Simulation summary

GLLB-SC gives Ga3AlO6 (space group Cm) (+0.5% biaxial strain in the (100) plane) an electron band mass of 0.32 m0.
LDA+U gives CuNbO3 (space group R3c) an electron band mass of 0.68 m0.
GLLB-SC predicts that ordered Mg0.5Zn0.5S0.5Se0.5 (space group Pmm2) (uniaxial strain ε = +2% along [001]) has an electron band mass of 0.22 m0.
GFN1-xTB (tight binding) predicts that SnSi5C6 (space group P3m1) has an electron band mass of 0.83 m0.
AM05 gives ordered LiIn0.5Ga0.5O2 (space group P-6m2) an electron band mass of 0.32 m0.
DFT-LDA gives GeC (space group R-3m) (P = 4.5 GPa) an electron band mass of 0.20 m0.
AM05 predicts that a nanosheet of VReS4 (biaxial in-plane strain ε = -2%) has an electron band mass of 0.59 m0.
DFT-LDA predicts that ordered Si0.5Sn0.5 (space group P3m1) (remark: doubtful) has an electron band mass of 0.15 m0.